Calculated properties

Compound & Symmetry & System & Functional & Result \\
\hline
barium gallium germanide (BaGaGe) & P63/mmc, hexagonal & - & r²SCAN & density 5.55 g/cm³; energy above competing phases -6 meV/atom; cohesive energy 3.56 eV/atom; states at Fermi level 0.45 per eV per atom \\
Hf(CN2)2 & Pbcn, orthorhombic & - & r²SCAN & density 3.80 g/cm³; energy above competing phases 25 meV/atom; cohesive energy 6.45 eV/atom \\
intermetallic OsGa3 & P42/mnm, tetragonal & - & HSE06 & calculated band gap 1.13 eV \\
palladium cadmium hydride (Pd6Cd2H) & Fm-3m, cubic & - & r²SCAN & shear modulus 36 GPa; Young's modulus 100 GPa \\
zirconium indium carbide (Zr3InC4) & Pm-3m, cubic & - & r²SCAN & volume 13.3 Å³/atom \\
La5Se4I & R-3m, rhombohedral & - & r²SCAN & energy of formation -2.03 eV/atom \\
rhodium zinc antimonide (Rh4Zn3Sb) & Im-3m, cubic & - & r²SCAN & spin polarisation of the current, negative for the minority spin 0.00 %; lowest plasma frequency of any direction 4.17 eV; highest plasma frequency of any direction 4.17 eV; resistivity times mean free path 21.7 10⁻¹⁶ Ω m²; resistivity times mean free path, along the best axis 21.7 10⁻¹⁶ Ω m²; resistivity times mean free path, along the worst axis 21.7 10⁻¹⁶ Ω m² \\
Zr10NiSnSb4 & I422 & - & the Boltzmann equation for a metal (on r2SCAN's electron-phonon coupling, with PBEsol's spin-orbit correction) & mean free path of electrons at 300 K in r2SCAN, with any correction for spin-orbit coupling 2.9 nm; phonon-limited resistivity at 300 K in r2SCAN, with any correction for spin-orbit coupling 101.16 μΩ cm; resistivity at 300 K of a square wire 8 nm wide in r2SCAN, with any correction for spin-orbit coupling 61.3 μΩ cm; Drude lifetime of the electrons at 300 K in r2SCAN, with any correction for spin-orbit coupling 10.1 fs; ratio of the highest to the lowest resistivity by direction 3.80; phonon-limited resistivity at 300 K along the best direction 51.47 μΩ cm \\
intermetallic Sc2OsPb & P4/mmm, tetragonal & - & r²SCAN & bulk modulus 87 GPa \\
zirconium vanadium silicide (ZrVSi) & P4/nmm, tetragonal & (001) slab & r²SCAN & work function 2.82 eV \\
Ta5As4 & I4/m & - & r2SCAN+rVV10 & bulk modulus 141 GPa \\
defect chalcopyrite HgGa2Te4 & I-4, tetragonal & - & HSE06 & calculated least direct gap 1.47 eV \\